Relaxed structures from a DFT study of a Ga vacancy near the interface of pseudomorphic Al0.5Ga0.5N on GaN(0001)

They can include metastable forms and reference structures, such as a clean host or a free molecule. Learned potentials proposed many of the starting structures, and made any amorphous part.

A periodic cell (Al80Ga239N320, charge +2, net moment 1 μB), relaxed in HSE06:
639
Lattice="12.7344 11.0283 0 -12.7344 11.0283 0 0 0 25.6158" pbc="T T T"
N -0.001 1.847 0.747
N -4.793 4.6 0.677
N -1.608 4.602 0.724
N 1.567 4.605 0.685
N 3.177 7.348 0.745
N 6.346 7.344 0.702
N -6.383 7.362 0.682
N -3.199 7.362 0.719
N -0.018 7.359 0.679
N -11.146 10.131 0.747
N -7.972 10.128 0.7
N -4.784 10.119 0.728
N -1.605 10.116 0.677
N 1.587 10.113 0.725
N 4.765 10.106 0.687
N 7.95 10.107 0.732
N 11.134 10.114 0.69
N -9.562 12.886 0.709
N -3.194 12.873 0.685
N -0.004 12.873 0.725
N 3.175 12.868 0.68
N 6.36 12.869 0.726
N 9.539 12.866 0.683
N -4.797 15.623 0.702
N -1.599 15.632 0.731
N 1.582 15.63 0.682
N 4.767 15.631 0.725
N -3.192 18.384 0.734
N -0.009 18.391 0.689
N 3.176 18.394 0.73
N 4.756 4.593 0.755
N -6.377 12.877 0.753
Ga -3.209 3.676 1.323
Ga -0.017 3.693 1.34
Ga 3.142 3.695 1.333
Ga -4.796 6.436 1.325
Ga -1.608 6.446 1.331
Ga 1.564 6.44 1.325
Ga -6.381 9.196 1.333
Ga -3.188 9.2 1.338
Ga -0.017 9.199 1.322
Ga 3.178 9.197 1.344
Ga 6.352 9.185 1.338
Ga 9.548 9.197 1.349
Ga 4.762 11.946 1.33
Ga 7.952 11.95 1.344
Ga -4.773 11.955 1.346
Ga -1.602 11.952 1.327
Ga 1.59 11.955 1.341
Ga 11.127 11.95 1.332
Ga -3.195 14.707 1.335
Ga -0.002 14.713 1.344
Ga 3.17 14.705 1.329
Ga 6.358 14.71 1.341
Ga -4.788 17.463 1.34
Ga -1.592 17.472 1.349
Ga 1.58 17.465 1.333
Ga 4.769 17.47 1.344
Ga -0.01 20.226 1.34
Ga 4.767 6.429 1.366
Ga -9.554 9.201 1.353
Ga -11.139 11.966 1.367
Ga -7.977 11.96 1.351
Ga -6.379 14.713 1.367
N -3.213 3.675 3.286
N -0.032 3.698 3.31
N 3.096 3.726 3.341
N -4.798 6.438 3.289
N -1.618 6.446 3.288
N 1.555 6.448 3.3
N -9.556 9.209 3.315
N -6.384 9.208 3.3
N -3.192 9.201 3.297
N -0.016 9.204 3.285
N 3.175 9.18 3.307
N 6.351 9.167 3.307
N 9.55 9.196 3.309
N 1.589 11.949 3.3
N 4.765 11.937 3.295
N 7.951 11.941 3.304
N -7.988 11.987 3.348
N -4.776 11.956 3.306
N -1.599 11.955 3.292
N 11.14 11.959 3.3
N -3.201 14.713 3.303
N -0.006 14.712 3.303
N 3.172 14.705 3.293
N 6.352 14.703 3.3
N -4.789 17.461 3.308
N -1.593 17.475 3.309
N 1.583 17.471 3.298
N 4.764 17.47 3.303
N 0.006 20.243 3.309
N 4.752 6.391 3.361
N -11.116 11.994 3.361
N -6.409 14.714 3.357
Ga -0.014 1.858 3.923
Ga -4.799 4.6 3.926
Ga -1.642 4.613 3.911
Ga 4.704 4.55 3.946
Ga 3.158 7.348 3.923
Ga 6.351 7.334 3.945
Ga -6.383 7.361 3.928
Ga -3.21 7.362 3.918
Ga -0.042 7.378 3.915
Ga -11.138 10.136 3.942
Ga -7.969 10.123 3.936
Ga -4.781 10.113 3.927
Ga -1.603 10.121 3.926
Ga 1.58 10.112 3.921
Ga 4.765 10.103 3.932
Ga 7.946 10.101 3.929
Ga 11.139 10.12 3.933
Ga -6.355 12.862 3.94
Ga -3.179 12.874 3.932
Ga -0.002 12.871 3.925
Ga 3.179 12.868 3.929
Ga 6.355 12.863 3.925
Ga 9.536 12.869 3.925
Ga -4.785 15.63 3.937
Ga -1.596 15.633 3.928
Ga 1.586 15.631 3.93
Ga 4.762 15.626 3.926
Ga -3.19 18.385 3.932
Ga 0 18.397 3.934
Ga 3.174 18.389 3.93
Ga 1.503 4.646 3.981
Ga -9.546 12.952 3.951
N 0.034 1.917 5.883
N -4.791 4.595 5.885
N -1.626 4.612 5.868
N 3.131 7.273 5.883
N 6.303 7.265 5.909
N -6.382 7.362 5.887
N -3.209 7.358 5.878
N -0.037 7.359 5.87
N -7.967 10.146 5.898
N -4.774 10.105 5.888
N -1.595 10.112 5.887
N 1.588 10.096 5.882
N 4.758 10.073 5.891
N 7.94 10.082 5.89
N 11.152 10.138 5.893
N -11.105 10.212 5.908
N -6.317 12.842 5.899
N -3.166 12.873 5.892
N 0.008 12.868 5.886
N 3.185 12.861 5.888
N 6.36 12.854 5.886
N 9.547 12.864 5.885
N -4.801 15.618 5.899
N -1.593 15.638 5.889
N 1.59 15.634 5.89
N 4.767 15.628 5.887
N -3.197 18.382 5.894
N 0.007 18.417 5.894
N 3.177 18.407 5.892
N 4.562 4.301 6.087
N -9.402 13.202 6.088
Ga 0.024 3.785 6.442
Ga 1.508 6.344 6.439
Ga -3.203 3.674 6.516
Ga -4.793 6.432 6.518
Ga -1.628 6.445 6.506
Ga -9.55 9.209 6.537
Ga -6.361 9.189 6.526
Ga -3.182 9.186 6.521
Ga -0.006 9.192 6.517
Ga 3.159 9.159 6.518
Ga 6.346 9.155 6.523
Ga 9.553 9.197 6.524
Ga -4.722 11.923 6.536
Ga -1.575 11.948 6.524
Ga 1.596 11.942 6.519
Ga 4.769 11.929 6.52
Ga 7.949 11.933 6.518
Ga 11.148 11.98 6.519
Ga -3.168 14.706 6.528
Ga 0.003 14.708 6.522
Ga 3.18 14.703 6.521
Ga 6.354 14.697 6.519
Ga -4.781 17.456 6.537
Ga -1.587 17.478 6.524
Ga 1.591 17.472 6.525
Ga 4.765 17.465 6.523
Ga 0.015 20.259 6.525
Ga 4.692 6.39 6.571
Ga -7.857 11.935 6.572
Ga -11.151 12.042 6.571
Ga -6.3 14.629 6.573
N 3.594 3.442 6.694
N 3.355 3.579 8.094
N 0.026 3.678 8.411
N 1.602 6.402 8.408
N -3.176 3.67 8.47
N -4.772 6.425 8.474
N -1.591 6.427 8.463
N 4.776 6.412 8.49
N -9.542 9.193 8.489
N -6.353 9.18 8.48
N -3.173 9.18 8.479
N 0.009 9.176 8.471
N 3.184 9.166 8.471
N 6.368 9.173 8.475
N 9.559 9.193 8.48
N -7.905 11.92 8.496
N -4.746 11.933 8.489
N -1.575 11.938 8.479
N 1.599 11.936 8.477
N 4.778 11.932 8.475
N 7.963 11.939 8.476
N -11.126 11.959 8.49
N 11.157 11.957 8.469
N -6.313 14.675 8.499
N -3.162 14.699 8.481
N 0.009 14.701 8.48
N 3.188 14.699 8.477
N 6.369 14.696 8.478
N -4.767 17.455 8.486
N -1.584 17.465 8.482
N 1.596 17.463 8.48
N 4.777 17.458 8.481
N 0.012 20.23 8.477
Ga 1.573 4.603 9.027
Ga 0 1.846 9.106
Ga -4.773 4.588 9.111
Ga -1.593 4.595 9.093
Ga 4.853 4.586 9.076
Ga -6.361 7.339 9.117
Ga -3.185 7.344 9.115
Ga -0.002 7.342 9.09
Ga 3.175 7.341 9.105
Ga 6.383 7.35 9.121
Ga -11.135 10.099 9.125
Ga -7.937 10.074 9.134
Ga -4.759 10.092 9.126
Ga -1.581 10.101 9.114
Ga 1.595 10.101 9.113
Ga 4.777 10.099 9.111
Ga 7.96 10.103 9.114
Ga 11.15 10.115 9.113
Ga -9.504 12.805 9.073
Ga -3.155 12.861 9.124
Ga 0.012 12.862 9.118
Ga 3.19 12.861 9.112
Ga 6.367 12.857 9.113
Ga 9.552 12.862 9.109
Ga -4.728 15.626 9.134
Ga -1.573 15.625 9.12
Ga 1.601 15.622 9.115
Ga 4.777 15.617 9.116
Ga -3.172 18.384 9.121
Ga 0.009 18.385 9.115
Ga 3.187 18.373 9.122
Ga -6.318 12.839 9.153
N -1.575 4.584 11.048
N 1.636 4.569 10.973
N 4.774 4.57 11.017
N 0.017 7.335 11.043
N -9.529 12.878 11.011
N 0.008 1.837 11.053
N -4.764 4.589 11.064
N -6.358 7.348 11.07
N -3.177 7.341 11.07
N 3.185 7.337 11.053
N 6.373 7.341 11.067
N -11.134 10.111 11.073
N -7.948 10.104 11.077
N -4.768 10.099 11.08
N -1.579 10.1 11.068
N 1.597 10.098 11.068
N 4.781 10.099 11.063
N 7.959 10.1 11.071
N 11.152 10.112 11.065
N -6.351 12.855 11.089
N -3.168 12.862 11.075
N 0.007 12.86 11.075
N 3.192 12.861 11.067
N 6.37 12.857 11.071
N 9.56 12.862 11.061
N -4.761 15.62 11.077
N -1.585 15.621 11.076
N 1.601 15.623 11.069
N 4.78 15.617 11.074
N -3.179 18.378 11.075
N 0.009 18.385 11.069
N 3.187 18.377 11.077
Ga -3.176 3.669 11.706
Ga 0.019 3.673 11.677
Ga 3.198 3.664 11.703
Ga -4.771 6.424 11.715
Ga -1.581 6.425 11.692
Ga 1.601 6.415 11.688
Ga 4.781 6.422 11.686
Ga -9.543 9.185 11.712
Ga -6.358 9.179 11.725
Ga -3.17 9.181 11.707
Ga 0.008 9.176 11.708
Ga 3.19 9.183 11.699
Ga 6.369 9.183 11.715
Ga 9.559 9.191 11.705
Ga -7.947 11.939 11.713
Ga -4.751 11.936 11.719
Ga -1.579 11.937 11.719
Ga 1.602 11.942 11.704
Ga 4.778 11.939 11.713
Ga 7.965 11.943 11.702
Ga 11.146 11.945 11.711
Ga -11.13 11.951 11.687
Ga -6.351 14.697 11.702
Ga -3.169 14.697 11.726
Ga 0.011 14.701 11.707
Ga 3.188 14.698 11.715
Ga 6.375 14.699 11.702
Ga -4.767 17.459 11.722
Ga -1.581 17.462 11.708
Ga 1.595 17.457 11.718
Ga 4.783 17.456 11.707
Ga 0.003 20.218 11.717
N 0.047 3.695 13.627
N -1.553 6.444 13.643
N 4.81 6.438 13.636
N 3.219 9.197 13.649
N -11.1 11.968 13.636
N -6.334 14.721 13.648
N -3.203 3.656 13.671
N 3.161 3.654 13.656
N -4.8 6.412 13.679
N 1.569 6.399 13.651
N -9.515 9.207 13.659
N -6.391 9.17 13.685
N -3.146 9.202 13.657
N -0.023 9.162 13.671
N 6.341 9.166 13.677
N 9.588 9.207 13.655
N -7.987 11.93 13.671
N -1.615 11.923 13.682
N 4.75 11.923 13.677
N 11.123 11.931 13.673
N -4.737 11.96 13.665
N 1.628 11.957 13.655
N 7.996 11.961 13.653
N -3.207 14.683 13.686
N 0.036 14.718 13.659
N 3.158 14.683 13.68
N 6.404 14.717 13.654
N -4.8 17.441 13.681
N 1.566 17.442 13.682
N -1.556 17.478 13.659
N 4.811 17.476 13.658
N -0.024 20.202 13.679
Ga 0.012 1.84 14.268
Al -4.77 4.59 14.261
Ga -1.579 4.592 14.268
Al 1.598 4.589 14.259
Ga 4.784 4.593 14.278
Al -6.363 7.347 14.268
Ga -3.174 7.347 14.276
Al 0.006 7.342 14.254
Ga 3.191 7.344 14.268
Al 6.369 7.346 14.261
Ga -11.134 10.112 14.276
Al -7.955 10.105 14.267
Ga -4.765 10.104 14.285
Al -1.585 10.101 14.264
Ga 1.6 10.104 14.275
Al 4.778 10.103 14.262
Ga 7.966 10.107 14.278
Al 11.147 10.108 14.265
Al -9.546 12.863 14.263
Ga -6.358 12.865 14.279
Al -3.176 12.861 14.271
Ga 0.01 12.863 14.28
Al 3.188 12.861 14.264
Ga 6.374 12.863 14.276
Al 9.556 12.863 14.261
Al -4.77 15.62 14.267
Ga -1.582 15.623 14.283
Al 1.596 15.62 14.266
Ga 4.783 15.62 14.278
Ga -3.175 18.381 14.282
Al 0.004 18.379 14.267
Ga 3.191 18.378 14.282
N -0.026 7.327 16.15
N 0.034 1.855 16.224
N -4.803 4.573 16.157
N -1.556 4.607 16.224
N 1.565 4.572 16.151
N 4.805 4.608 16.23
N -6.396 7.332 16.161
N 6.334 7.329 16.155
N -3.149 7.365 16.232
N 3.215 7.362 16.224
N -11.111 10.129 16.232
N -7.988 10.092 16.16
N -4.743 10.124 16.238
N -1.619 10.086 16.159
N 1.624 10.121 16.231
N 4.745 10.086 16.157
N 7.989 10.123 16.234
N 11.113 10.091 16.159
N -9.58 12.848 16.155
N -3.212 12.846 16.164
N 3.154 12.844 16.159
N 9.522 12.845 16.155
N -6.337 12.882 16.233
N 0.032 12.881 16.236
N 6.399 12.88 16.233
N -4.807 15.602 16.16
N -1.561 15.64 16.238
N 1.562 15.604 16.161
N 4.807 15.638 16.235
N -3.154 18.396 16.237
N -0.03 18.363 16.162
N 3.215 18.398 16.237
Ga -3.189 3.669 16.802
Al 0.01 3.677 16.799
Ga 3.177 3.669 16.809
Ga -4.781 6.425 16.804
Al -1.582 6.432 16.796
Ga 1.586 6.424 16.804
Al 4.782 6.433 16.802
Al -9.543 9.194 16.802
Ga -6.374 9.184 16.808
Al -3.174 9.19 16.801
Ga -0.005 9.18 16.802
Al 3.191 9.189 16.798
Ga 6.359 9.181 16.805
Al 9.558 9.193 16.803
Ga -7.966 11.942 16.809
Al -4.767 11.949 16.804
Ga -1.597 11.939 16.807
Al 1.6 11.947 16.8
Ga 4.769 11.939 16.804
Al 7.967 11.948 16.8
Ga 11.137 11.942 16.803
Al -11.134 11.951 16.802
Al -6.359 14.706 16.805
Ga -3.19 14.698 16.809
Al 0.008 14.706 16.803
Ga 3.177 14.697 16.805
Al 6.375 14.705 16.799
Ga -4.783 17.454 16.807
Al -1.584 17.465 16.804
Ga 1.585 17.456 16.808
Al 4.783 17.463 16.802
Ga -0.006 20.214 16.807
N 0.035 3.696 18.693
N -1.557 6.451 18.691
N 4.808 6.451 18.696
N -9.518 9.213 18.697
N -3.151 9.21 18.695
N 3.218 9.206 18.693
N 9.585 9.21 18.697
N -11.108 11.969 18.696
N -4.744 11.969 18.698
N 1.626 11.965 18.694
N 7.994 11.966 18.694
N -6.335 14.725 18.699
N 0.033 14.724 18.697
N 6.401 14.723 18.694
N -1.559 17.483 18.699
N 4.808 17.482 18.697
N -3.214 3.658 18.761
N 3.151 3.658 18.767
N -4.808 6.415 18.763
N 1.561 6.413 18.762
N -6.401 9.174 18.767
N -0.032 9.17 18.762
N 6.335 9.17 18.764
N -7.992 11.932 18.767
N -1.624 11.929 18.766
N 4.744 11.927 18.763
N 11.113 11.93 18.763
N -3.217 14.688 18.768
N 3.151 14.686 18.764
N -4.809 17.443 18.767
N 1.559 17.445 18.767
N -0.031 20.203 18.766
Ga 0.008 1.843 19.337
Al -4.782 4.592 19.331
Ga -1.584 4.6 19.333
Al 1.585 4.592 19.337
Ga 4.783 4.6 19.34
Al -0.006 7.348 19.332
Al 6.36 7.348 19.337
Al -6.374 7.35 19.334
Ga -3.176 7.357 19.332
Ga 3.191 7.356 19.336
Ga -11.135 10.116 19.338
Al -7.967 10.108 19.338
Ga -4.769 10.115 19.336
Al -1.598 10.106 19.332
Ga 1.6 10.113 19.332
Al 4.769 10.104 19.333
Ga 7.966 10.114 19.335
Al 11.137 10.107 19.335
Al -9.558 12.864 19.339
Ga -6.36 12.872 19.34
Al -3.191 12.864 19.336
Ga 0.008 12.871 19.334
Al 3.178 12.862 19.332
Ga 6.375 12.87 19.333
Al 9.545 12.863 19.332
Al -4.783 15.621 19.339
Ga -1.584 15.629 19.337
Al 1.585 15.621 19.334
Ga 4.783 15.628 19.333
Ga -3.177 18.386 19.338
Al -0.006 18.379 19.336
Ga 3.191 18.387 19.336
N -4.815 4.577 21.225
N 1.553 4.577 21.232
N -6.407 7.337 21.228
N -0.038 7.333 21.226
N 6.327 7.331 21.233
N -7.999 10.095 21.233
N -1.63 10.092 21.226
N 4.737 10.088 21.228
N 11.104 10.092 21.231
N -3.224 12.85 21.231
N 3.146 12.847 21.226
N 9.513 12.847 21.227
N -9.59 12.85 21.235
N -4.817 15.605 21.234
N 1.553 15.607 21.228
N -0.039 18.365 21.231
N 0.028 1.858 21.3
N -1.565 4.614 21.296
N 4.801 4.614 21.305
N -3.157 7.372 21.294
N 3.211 7.37 21.3
N -11.116 10.133 21.302
N -4.751 10.131 21.299
N 1.62 10.127 21.296
N 7.985 10.127 21.299
N -6.343 12.888 21.305
N 0.027 12.886 21.297
N 6.394 12.884 21.295
N -1.566 15.644 21.3
N 4.802 15.644 21.296
N -3.159 18.4 21.302
N 3.21 18.404 21.3
Ga -3.199 3.672 21.86
Al -0.001 3.681 21.867
Ga 3.169 3.673 21.87
Ga -4.791 6.43 21.86
Al -1.592 6.439 21.862
Ga 1.577 6.431 21.864
Al 4.776 6.437 21.872
Al -9.55 9.198 21.871
Ga -6.383 9.188 21.866
Al -3.183 9.197 21.862
Ga -0.014 9.188 21.86
Al 3.185 9.194 21.866
Ga 6.353 9.185 21.867
Al 9.552 9.195 21.868
Ga -7.973 11.946 21.872
Ga -1.605 11.945 21.862
Ga 4.762 11.942 21.862
Ga 11.129 11.944 21.866
Al -11.141 11.954 21.872
Al -4.775 11.955 21.87
Al 1.594 11.952 21.863
Al 7.96 11.951 21.864
Al -6.367 14.71 21.874
Ga -3.198 14.703 21.868
Al 0.001 14.711 21.865
Ga 3.17 14.701 21.861
Al 6.367 14.709 21.862
Ga -4.79 17.458 21.87
Al -1.59 17.468 21.868
Ga 1.578 17.459 21.865
Al 4.775 17.468 21.864
Ga -0.013 20.217 21.868
N -3.227 3.659 23.823
N 0.026 3.699 23.767
N 3.14 3.663 23.837
N -4.82 6.419 23.821
N 1.55 6.419 23.829
N -1.566 6.458 23.76
N 4.802 6.453 23.774
N -9.523 9.22 23.772
N -6.412 9.179 23.829
N -3.157 9.217 23.759
N -0.041 9.176 23.822
N 3.213 9.209 23.767
N 6.327 9.169 23.831
N 9.581 9.214 23.767
N -8.001 11.938 23.84
N -1.633 11.934 23.823
N 4.735 11.928 23.824
N 11.105 11.933 23.831
N -11.112 11.976 23.774
N -4.751 11.976 23.77
N 1.621 11.97 23.76
N 7.988 11.968 23.763
N -6.343 14.729 23.777
N -3.227 14.692 23.832
N 0.028 14.73 23.763
N 3.143 14.688 23.823
N 6.393 14.727 23.759
N -4.818 17.444 23.836
N 1.552 17.448 23.827
N -1.562 17.488 23.767
N 4.802 17.487 23.762
N -0.037 20.207 23.832
Ga -0.001 1.846 24.395
Al -4.79 4.597 24.391
Ga -1.6 4.603 24.382
Al 1.575 4.6 24.394
Ga 4.771 4.601 24.399
Al -6.381 7.356 24.395
Ga -3.19 7.361 24.38
Al -0.015 7.357 24.391
Ga 3.182 7.357 24.394
Al 6.354 7.351 24.407
Ga -11.144 10.121 24.398
Al -7.97 10.117 24.407
Ga -4.778 10.117 24.387
Al -1.604 10.114 24.391
Ga 1.59 10.117 24.384
Al 4.766 10.109 24.398
Ga 7.957 10.113 24.39
Al 11.133 10.111 24.401
Al -9.562 12.873 24.409
Ga -6.37 12.875 24.401
Al -3.193 12.871 24.398
Ga 0 12.874 24.385
Al 3.174 12.867 24.394
Ga 6.365 12.872 24.385
Al 9.539 12.867 24.395
Al -4.788 15.625 24.408
Ga -1.592 15.632 24.39
Al 1.582 15.626 24.396
Ga 4.772 15.63 24.385
Ga -3.185 18.387 24.392
Al -0.009 18.385 24.401
Ga 3.182 18.389 24.389
